Simulation summary

## tetragonal ordered Mg0.2Cd0.8Te [I-4m2, tetragonal]
PET-OMat-S (machine-learned potential) results
elastic constant C44: 17.90 GPa
Poisson's ratio (Hill average): 0.335
longitudinal speed of sound in a polycrystal: 3.171 km/s
transverse speed of sound in a polycrystal: 1.579 km/s
elastic Debye temperature: 159.8 K

## hexagonal Bi2ZnCdRb2 [P-6m2, hexagonal]
BEEF-vdW results
volume: 41.6 Å³/atom

## Ti6O [P-31m], +2% uniaxial strain along [11-20]
DFT (r2SCAN) results
remark: without LO-TO splitting
highest zone-center phonon: 504 cm-1

## FrNa2AsS4 [I-42m], +0.75% biaxial strain in the (100) plane
DFT (r2SCAN) results
static dielectric constant: 6.8

## trigonal SnSiSSe3 [P3m1, trigonal]
rVV10 results
formation energy: -0.28 eV/atom

## cubic ordered Mg0.75Cd0.25Te [P-43m, cubic], at 4 GPa
PET-OMat-S (machine-learned potential) results
volume: 31.8 Å³/atom

## rhombohedral YCsSe2 [R3m, rhombohedral]
hybrid DFT (HSE06) results
formation energy: -1.95 eV/atom

## tetragonal ordered Sn0.5Ge0.5O2 [I-4m2, tetragonal], +2% biaxial strain in the (001) plane
DFT (r2SCAN) results
remark: without LO-TO splitting
highest zone-center phonon: 767 cm-1